DFT results

* amorphous InGaZnO_x (In/Ga/Zn molar ratio 2/1/1), O atom (bonded to 4 In; 2.75 Å from the defect) at an O vacancy holding one H (charge -1; as H on metal; the missing O was bonded to 2 In and 2 Zn; nearest metals Zn at 1.5 Å, In at 2.1 Å, In at 2.2 Å, Zn at 2.4 Å and In at 3.4 Å): LAK on r²SCAN geometries (remark: such values missed their lab check; a learned potential made the glass; it may ionize in a larger cell; metals trap two of the electrons, and in HSE06 such forms are almost never as stable as charge +1) ¹⁷O QCC (C_Q) 1.88 MHz
* monoclinic (P21/c) Hf0.5Zr0.5O2 with Ca on 9.38% of the cation sites and compensating vacancies on 4.69% of the O sites, stress-free, one quasi-random Zr15Hf14Ca3O61 cell: r²SCAN+rVV10 Ca effective coordination number 6.3, mean Ca bond length 2.323 Å, Hf effective coordination number 6.4, mean Hf bond length 2.114 Å, Zr effective coordination number 6.5, mean Zr bond length 2.132 Å
* SiO2 over Si3N4, N atom (bonded to 1 H at 1.01 Å and 2 Si at 1.71 Å; 0.4 Å into the amorphous Si3N4 from the interface) in a stack: r²SCAN ΔSCF on HSE06 geometries (remark: atoms' shifts narrowly missed their lab check; one small model of the interface) E_B − ⟨E_B⟩ for N 1s (average taken inside the amorphous Si3N4) 0.90 eV
* reaction Mo((CH3)3CN)2(N(CH3)2)2* → Mo((CH3)3CN)(N(CH3)2)2* + (CH3)3CN* on Mo(110) precovered with 9.1 NH per nm², surface cell area 1.75 nm²: optB88-vdW//rev-vdW-DF2 (remark: the same calculation in rev-vdW-DF2 missed its lab check on clean surfaces' barriers; it may split as it lands; the layer rearranges into a higher form than its reference, and a lower one may exist) activation energy (E_a) relative to the adsorbed reactant state 1.60 eV
* Cu (single atom) / free-standing pristine 1L 1T-PtSe2: HSE06+rVV10 on r²SCAN+rVV10 geometries (remark: not checked against measurements) through-plane migration barrier across the sheet from the landing site 1.53 eV, energy barrier for passing through the monolayer from its lowest-energy site 1.56 eV
* amorphous Al2O3 with 7.2 OH per nm², reaction O-H* + Si(nBu)(OH)3 → O-Si(nBu)(OH)2* + H2O (Si(nBu)(OH)3 = butyltrihydroxysilane), 1.11 nm² cell, gas at 10 Pa: transition-state theory on optB88-vdW//r²SCAN+rVV10 (remark: r2SCAN+rVV10 missed its lab check on sticking probabilities; a lower path may exist; one patch of a glass that a learned potential made; the saddle covers only part of the step; the slab has a lower form; with estimated vibrations) log10 of the surface reaction rate constant relative to the adsorbed state, k in s⁻¹, T = 250 °C 0.9
* amorphous WO3, OH coverage 4.1 nm⁻² (native WOx model), methoxo(methyl)bis(methylcyclopentadienyl)hafnium adsorbed, 1.46 nm² supercell: r²SCAN+rVV10 (remark: one patch of a glass that a learned potential made) nearest-neighbour distance from the molecule's O to surface W 2.05 Å, nearest-neighbour distance from the molecule's Hf to surface O 2.25 Å, largest Hf-O bond stretch on adsorption 18 %, net charge of the adsorbed molecule by Bader charge analysis 0.22 e
* the gas-phase reaction VCl2 → VCl + Cl: r²SCAN-D4//PBE0-D3(BJ) BDE at 298 K 460.0 kJ/mol